Formula  Theory  Remark  Transition-state energy relative to the adsorbed reactant [eV]
dissociation step *SiH3SiH2SiH2 → *SiH3SiH2 + *SiH2 on the (111) facet of NiSi terminated by both Ni and Si  rev-vdW-DF2  this method missed its lab check; the surface itself rearranges  0.44